Simulation summary

Compound & Space group & Functional & Remark & N type limit below conduction band [eV] \\
\hline
calcium silver scandium sulfide (CaAgScS3) & P21/m & r²SCAN with HSE06 band edges & - & 1.19 \\
1T-ZrS2 & P-3m1 & r²SCAN+rVV10 with HSE06 band edges & - & -0.73 \\
RbZn2BO3Cl2 & R32 & r²SCAN with HSE06 band edges & only lower bounds & 0.90 \\
Ba2SiSe4 & P21/m & r²SCAN+rVV10 with HSE06 band edges & - & 0.88 \\
BaMgAsF & P4/nmm & r²SCAN with HSE06 band edges & - & -0.25 \\
K2TeI6 & P21/c & r²SCAN+rVV10 with HSE06 band edges & - & 0.55 \\
α-TiNBr & Pmmn & r²SCAN+rVV10 with HSE06 band edges & - & -0.71 \\
Ag3PS4 (silver tetrathiophosphate) & Pmn21 & r²SCAN with HSE06 band edges & - & 0.97 \\
La2OSeF2 & R-3m & r²SCAN with HSE06 band edges & only lower bounds & 0.71 \\
γ-BiBO & - & r²SCAN with HSE06 band edges & - & 1.11 \\
Sr3SnAs4 & Pnma & r²SCAN+rVV10 with HSE06 band edges & - & 0.13 \\
Cd3O2S & Cc & r²SCAN with HSE06 band edges & - & -2.17 \\